First-principles data

| compound | space group | case | theory | result | expt. |
|---|---|---|---|---|---|
| CaCdZn$_2$F$_8$ (114) | I$\bar{4}$ | - | DFT-r2SCAN | surface energy 0.65 J/m² | - |
| Li$_2$PtAl$_2$ | I4/mmm | - | DFT-r2SCAN | volume 15.3 Å³ per atom | - |
| Y3Al2B3O12 | Ia-3d | - | r2SCAN+U ΔSCF, scaled to measurement | estimated energy of Ce³⁺'s lowest 4f-5d absorption 1.27 eV | - |
| Ba$_2$Sc$_2$O$_5$ | Cmmm | - | DFT-r2SCAN | net magnetic moment 0.00 μB per atom | - |
| Ca$_2$CuMoO$_6$ | P2$_1$/c | - | r2SCAN+U | volume 11.5 Å³ per atom | - |
| KY2(CN)(CN2)3 | P21/m | - | DFT-r2SCAN | computed band gap 2.65 eV | - |
| NiPd3AuCdAl3 | Amm2 | - | DFT-r2SCAN | net magnetic moment 0.00 μB per atom | - |
| LuReC2 | P63/mmc | (10-12) surface | DFT-r2SCAN | surface energy 1.97 J/m² | - |
| Ga$_8$Al$_8$GeSi$_3$Sb$_8$Te$_4$ (012) | P222 | - | r2SCAN+rVV10 | surface energy 0.81 J/m² | - |
| Pd3Sb | Pm-3m | - | DFT-r2SCAN | shear modulus 34 GPa; Young's modulus 96 GPa | - |
| Sr2BiAlO6 | Fm-3m | neutral O vacancy | DFT-r2SCAN | change of the net moment by a vacancy 0.00 μB | - |
| Zr$_5$RuSb$_3$ | P6$_3$/mcm | - | DFT-r2SCAN | shear modulus 40 GPa; Young's modulus 109 GPa | - |
| Ca$_3$V$_{12}$O$_{29}$(BO$_3$) | P1 | - | DFT-HSE06 | computed band gap 1.92 eV | - |
| Na3ScF6 | P21/c | - | r2SCAN+rVV10 | density 2.99 g/cm³; energy above competing phases -15 meV/atom; cohesive energy 4.84 eV/atom | density = 2.87 g/cm³ (β, X-ray density, X-ray diffraction) |
| Sm$_5$Ag$_2$Sb (301) | I4/mcm | - | r2SCAN+rVV10 | surface energy 1.22 J/m² | - |
| Ni$_5$Pd$_4$ | Immm | - | DFT-r2SCAN | largest atomic moment 1.06 μB; magnetisation 0.57 T; size of the spin polarisation at Fermi level 70 %; lead of parallel spins over the best other order 25 meV per magnetic atom | - |
| Lu$_2$CuAl | P4/mmm | - | DFT-r2SCAN | formation energy -0.34 eV per atom | - |
| AgCuI$_2$ | I$\bar{4}$2d | - | HSE06+D3 | computed band gap 2.46 eV | - |
| YScS3 | Pnma | Mg on Sc's site | r2SCAN, against HSE06's band edges | dopant acceptor level above the valence-band top 0.09 eV; defect's deepest level, from the nearer band edge 0.09 eV | - |
| FeCoNi$_2$ (001) | P4/mmm | - | DFT-r2SCAN | surface energy 2.62 J/m² | - |
| cobalt(II) metasilicate | R$\bar{3}$ | - | r2SCAN+U | bulk modulus 223 GPa | - |
| Cs$_2$AgLuCl$_6$ | Fm$\bar{3}$m | - | r2SCAN+rVV10 | shear modulus 13 GPa; Young's modulus 33 GPa | - |
| Hf$_2$Ir$_2$SnTe | P$\bar{4}$m2 | - | r2SCAN+rVV10 | volume 20.7 Å³ per atom | - |
| Be$_2$SeS | I$\bar{4}$2d | - | DFT-r2SCAN | density 3.39 g/cm³; energy above competing phases 10 meV/atom; cohesive energy 4.34 eV/atom | - |